Compound, Symmetry, Case, Method, Remark, Result
F-43m InSb host with beryllium incorporated at 6.25% of the indium lattice positions (9.0×10²⁰ cm⁻³), -, "ordered doping with neutral centers, lattice parameters constrained to undoped r2SCAN+rVV10 values, excluding spin-orbit coupling", LAK on r2SCAN geometries, the same calculation in HSE06 missed its lab check, calculated doping-induced band gap change between the host-like band edges 0.025 eV
diamond-cubic germanium, "Fd-3m, cubic", "(Vac_{Ge}–F_{i}) defect complex, at the measured lattice, charge +1, Cs symmetry, local vibrational mode: the only one, mainly a stretch of Ge-F", DFT (r2SCAN), the cell may be too small; may depend on the cell's size and k-points, fractional contribution of the defect's fluorine atom to the kinetic energy of the mode 0.78; fractional contribution to the mode kinetic energy from a Ge neighbour 1.83 Å away from the F of the defect 0.22; angle of the mode eigenvector to a ⟨111⟩ axis at the defect's fluorine atom 12 deg
clean Ru(0001), -, "Hf atom (bonded to H, 6 C and 2 Cl, and to 3 Ru of the surface) of intact adsorbed HfCp2Cl2, surface coverage 0.99 nm⁻²", r2SCAN+rVV10, "partly dissociated, with a bond stretched by over 18%", height h above the top non-H atom of the adsorbate-free slab 2.4 angstrom
otherwise H-passivated Si(001)-(2 × 1) surface, -, "reaction SnH3* + H* → SnH2* + H2(g) (elimination from an adsorbed fragment; the group's H leaves with the other site's H) at the two atoms of one dimer (Si-SnH3 and Si-H), slab area 2.36 nm² per cell", HSE06-D3(BJ)//r2SCAN+rVV10, not checked against measurements; a state may be no true minimum; the path's product lies well above the lowest, "reverse activation barrier Ea,r with respect to the adsorbed products 0.07 eV"
gas-phase proton-transfer reaction WOF4 + PH3 → WO(PH2)F3 + HF, -, -, PW6B95-D3(BJ)//ωB97X-D3(BJ), the same calculation in ωB97M-V missed its lab check on activation energies, "ΔH‡ (298 K, singlet path, vs. separated reactants) 111.9 kJ mol⁻¹"
In-Zn-O in the amorphous phase (In:Zn at. ratio 5:1), -, "H atom (of a hydroxyl; nearest O at 0.994 and 1.79 Å; its O has Zn at 2.07 Å (which has 4 O), In at 2.14 Å (5 O)) at interstitial H (charge -1; as a hydroxyl; nearest metals Zn at 2.5 Å, In at 2.6 Å, In at 2.9 Å, In at 2.9 Å and In at 3.0 Å)", HSE06 on r2SCAN geometries, "such values missed their lab check, which had only other elements; a learned potential made the glass; it may ionize in a larger cell; metals trap two of the electrons, and in HSE06 such forms are almost never as stable as charge +1", ²H NMR quadrupolar coupling parameter C_Q 0.212 MHz; EFG asymmetry parameter η 0.08
wurtzite GaN, P63mc, "Cd on Ga's site next to interstitial Ga, in its lowest form at each charge", hybrid DFT (HSE06), not checked against measurements, "lowest eigenvalue of the elastic dipole tensor in charge state 0 (positive for lattice expansion) 21.6 eV; P2 (q = 0), elastic dipole tensor eigenvalue with P1 ≤ P2 ≤ P3 (positive for expansion) 27.2 eV; P1 in the 0 charge state (elastic dipole principal values ordered P1 ≥ P2 ≥ P3, positive for dilatation of the crystal) 46.6 eV"
In-Zn-O in the amorphous phase (In:Zn at. ratio 1:1), -, "O atom (bonded to 2 In and 2 Zn; 3.12 Å from the defect) at interstitial H (charge -1; as a hydroxyl; nearest metals In at 2.2 Å, Zn at 2.3 Å, Zn at 2.3 Å, Zn at 2.5 Å and Zn at 2.8 Å)", LAK on r2SCAN geometries, "such values missed their lab check; a learned potential made the glass; it may ionize in a larger cell; metals trap two of the electrons, and in HSE06 such forms are almost never as stable as charge +1", ¹⁷O quadrupole coupling constant (C_Q) 3.35 MHz
"amorphous multicomponent oxide with In, Ga and Zn cations in a mole ratio of 3:2:1", -, "O atom (of a hydroxyl; neighbours Ga at 1.88 Å (which has 4 O), Zn at 2.07 Å (5 O); H at 0.969 Å; 0.97 Å from the defect) at interstitial H (charge +1; as a hydroxyl; nearest metals Ga at 2.4 Å, Zn at 2.5 Å, Ga at 2.8 Å, Zn at 2.9 Å and Ga at 3.1 Å)", r2SCAN ΔSCF, "a learned potential made the glass; without the cell's charged background, about 0.2 eV higher per unit of positive charge", core-electron binding energy shift ΔCEBE of O 1s from the O mean in the defect-free film 1.62 eV
HF2⁻-mediated Sn–O bond scission in the SnO2 model cluster Sn(OH)3-OSn(OH)3 in water, -, "with 4 more explicit water molecules and 1 mol dm⁻³ etchant, entering group attaches to the metal first, not the most favourable route found", ωB97M-V/C-PCM//B3LYP-D4, "this method missed its lab check; the metal has fewer neighbors than in many solids, so may react far more easily than its film; the metal may hold too few waters; ωB97M-V's barriers on metals are below measured ones; forms with a further bridge, which can be much lower, were left out", activation free energy at 25 °C (largest rise from the reactants or any earlier minimum) 65.4 kJ mol⁻¹
In-Ga-O in the amorphous phase (In:Ga at. ratio 2:1), -, "In atom (bonded to 6 O at 2.10 to 2.45 Å), defect-free quenched configuration #7", HSE06 on r2SCAN geometries, "such values missed their lab check, which had only other elements; a learned potential made the glass", QCC C_Q for In-115 233 MHz
"amorphous multicomponent oxide with In, Ga and Zn cations in a mole ratio of 3:1:1", -, "In atom (bonded to 5 O; 2.70 Å from the defect) at an O vacancy holding one H (charge +1; as H on metal; the missing O was bonded to 3 In and 1 Zn; nearest metals In at 2.1 Å, In at 2.2 Å, Zn at 2.6 Å, In at 2.7 Å and Zn at 2.9 Å)", HSE06 on r2SCAN geometries, "such values missed their lab check, which had only other elements; a learned potential made the glass", QCC C_Q for In-115 -296 MHz